Computed values

orthorhombic HfO8Ti2Zr (space group No. 35) by r²SCAN (remark: doubtful) → mean electron effective mass 3.61 electron masses
tetragonal O6Pb2SnZr (space group No. 99), under biaxial strain of -0.5% in the (110) plane by GGA-PBEsol → mean electron effective mass 0.36 electron masses